DFT results

ordered AuBr0.5Cl0.5 [I41md] by r2SCAN+rVV10 -> ρ 8.19 g cm⁻³, energy relative to competing phases 20 meV/atom, cohesive energy of the solid 2.80 eV atom⁻¹
Ba2AcNb7O17 [P2/m], wavelength: 555, thickness: 200 by r2SCAN -> minimum principal-axis plasma energy ħω_p,min 0.62 eV, intermediate principal plasma energy normalized to the largest 0.36, reflectivity at 555 nm 18 %, CIELAB L* 49, CIELAB a* 3, b* component in CIE L*a*b* color space 9
F8Sn3 [P21/c] by rev-vdW-DF2 -> formation energy per atom -2.46 eV atom⁻¹
AsKSr [Pnma] by r2SCAN+rVV10 -> calculated Eg 1.74 eV